Simulation summary

According to HSE06+D3, AuCuS4Cl2 (space group C2) has an AuS2Cl–CuS2Cl mixing energy (C2221 endmembers as reference) of 1.416 meV atom⁻¹.